DFT results

Within r2SCAN, CoRuNiSi6 in P3m1, trigonal is found to have a density of states within about 0.2 eV of the Fermi level of 0.314 states/eV per atom.
Within MVS, RuPtNiAl in F-43m, cubic (remark: doubtful: the average over energy may be far from the value at the Fermi level itself, and can even change the other way) is found to have a density of states within about 0.2 eV of the Fermi level of 1.484 states/eV per atom.
Within OFR2, Mg6SnAl in P4/mmm, tetragonal is found to have a density of states within about 0.2 eV of the Fermi level of 0.412 states/eV per atom.
Within r2SCAN+rVV10, Bi3AsS3Te3 in Pm, monoclinic is found to have a mean distance from the As site to its 6 nearest neighbours of 2.773 Å.
Within PBEsol, SrZrSe3 (strontium zirconium selenide) in Pnma, orthorhombic (-0.5% uniaxial strain along [001]) is found to have an energy relative to the unstrained cell of 0.134 meV/atom and a uniaxial stress, positive in tension of -0.325 GPa.
Within MACE-MPA-0 (machine-learned potential), MnPd5 in Amm2, orthorhombic is found to have a shear modulus (Hill average) of 43.49 GPa, a Young's modulus (Hill average) of 118.5 GPa, a Poisson's ratio (Hill average) of 0.362, a longitudinal speed of sound in a polycrystal of 4.386 km/s, a transverse speed of sound in a polycrystal of 2.037 km/s and an elastic Debye temperature of 273.9 K.
VNbCo6 in P-6m2, hexagonal was studied in PET-OMat-S (machine-learned potential), where its volume equals 11.5 Å³ per atom.
Within PET-MAD-S 1.6 (machine-learned potential), ordered PbGe0.4Sn0.6 in Imm2, orthorhombic (+1% biaxial strain in the (010) plane) is found to have a volume of 36.2 Å³ per atom.
Within PBEsol, Al4CO4 (aluminium tetraoxycarbide) in Cmc2_1, orthorhombic is found to have a mean electron mass of 0.38 electron masses.
Within r2SCAN, Co3Pt5 in Cmmm, orthorhombic (spins ferromagnetic) is found to have a largest spin moment on one atom of 2.230 μB.
Within PBEsol, CeAu2Sn2 in I4/mmm, tetragonal (remark: doubtful) is found to have a refractive index at 193 nm of 1.043.
Within LDA, CdSnSeTe in Amm2 (remark: doubtful: it includes the strain energy of another functional's geometry) is found to have an energy of formation of -0.18 eV per atom.
Sc6PtTe2 in P-62m was studied in PBEsol, where its volume equals 21.5 Å³ per atom.
RuCo5Cu2 in P-6m2, hexagonal was studied in LDA, where its density of states within about 0.2 eV of the Fermi level equals 0.945 states/eV per atom, its spin polarisation near the Fermi level equals -31.80 % and its largest spin moment on one atom equals 1.513 μB.
Within PBEsol, HfNb2N in Cmc2_1, orthorhombic is found to have an energy of formation of -0.83 eV per atom.
ordered Ba0.5Sr0.5O in P4/mmm, tetragonal was studied in HSE06, where its volume equals 19.3 Å³ per atom.
HfRuGe in Pnma (+0.5% biaxial strain in the (100) plane) was studied in r2SCAN+SOC, where its theoretical band gap equals 0.00 eV.
Cd4MgS4Te in Imm2, orthorhombic was studied in PBEsol, where its volume equals 26.0 Å³ per atom.
Within PET-OMat-S (machine-learned potential), CsMg4Bi3 in P4/mmm, tetragonal is found to have a shear modulus (Hill average) of 10.58 GPa, a Young's modulus (Hill average) of 26.84 GPa, an elastic constant C11 of 41.90 GPa, an elastic constant C12 of 10.93 GPa, an elastic constant C13 of 10.71 GPa and an elastic constant C33 of 28.03 GPa.
Within HSE06, CuBS2 in P21 is found to have a shortest distance from Cu to its first shell of neighbours of 2.295 Å and a longest distance from Cu to its first shell of neighbours of 2.791 Å.
Within MACE-MPA-0 (machine-learned potential), La2Rh2SiGeN2 in Imma (at 7.5 GPa) is found to have a volume of 16.0 Å³ per atom.
GaVO4 (gallium orthovanadate) in Pnc2, orthorhombic was studied in mBEEF (remark: doubtful), where its mean electron mass equals 2.17 electron masses.
NbTi2O6 in P-31m, trigonal was studied in PBEsol+DMFT, where its theoretical band gap equals 0.00 eV.
Within EAM (force field), Pt5Ag in P-62m, hexagonal is found to have a volume of 15.2 Å³ per atom.